Simulation summary

compound	space group	system	method	calculated bandgap energy [eV]	measured
trigonal Mg2 Na2 O7 Si2	P-31m	-	DFT (PBEsol)	4.01	-
orthorhombic Bi1 Cu1 S2	Pnma	at a pressure of 4.5 GPa	HISS	1.53	Bi1 Cu1 S2 (Pnma) at ambient pressure: band gap = 1.65 eV
triclinic In1 P1 S3 Se1	P1	-1.5% axial strain in the [001] direction	hybrid DFT (HSE06)	3.18	-
tetragonal Rh3 Zn1	P4/mmm	with the lattice vectors of Cu3Zn	r²SCAN+SOC	0.00	-
tetragonal Ba1 Pt2 Zn2	I4/mmm	applied [100]–[001] shear of +3.38%	DFT (PBEsol)	0.00	-
orthorhombic Al2 N1 P1	Pmc21	-	SCAN	0.99	-
orthorhombic C4 Nb3 Zr1	Cmmm	-	HSE03	0.00	-
cubic Ga4 Ir3 Ru1	Im-3m	-	hybrid DFT (HSE06)	0.00	-